Calculated properties

Crystal; Space group; Functional; Result
Cs2K3TlF6; C2/m, no. 12; r2SCAN shifted to the HSE06 gap; "long-wavelength index of refraction 1.57; high-frequency dielectric constant 2.46; n at 589 nm 1.59; zero-frequency electronic birefringence Δn(0) 0.013; birefringence Δn at 589 nm 0.016; Abbe number 43"
K3LiSi4; Pnma; r2SCAN shifted to the HSE06 gap; "long-wavelength index of refraction 2.70; high-frequency dielectric constant 7.29; n at 589 nm 3.37; zero-frequency electronic birefringence Δn(0) 0.127; birefringence Δn at 589 nm 0.426; direct-transition absorption onset at α = 1 × 10⁴ cm⁻¹ 2.24 eV"